Computed values

- isolated AlN(0001) slab of 6 cation planes built from the P6_3mc wurtzite phase, 2×2 supercell, 2 F⁻ adsorbed on the positive surface and as many H⁺ on the negative surface per 33 Å² cell: r²SCAN+rVV10 (remark: not checked against measurements) ⟨M–N⟩ bond length of 3-coordinated N at the negative polar (P⁻) termination 1.79 Å, average net Bader charge of N with 3 cation neighbors at the P− surface -2.36 e, average cation–NH bond length for 3-fold coordinated NH on the negative polar surface 1.89 Å, ⟨q_Bader⟩ for NH coordinated by 3 cations on the negative polar face -1.63 e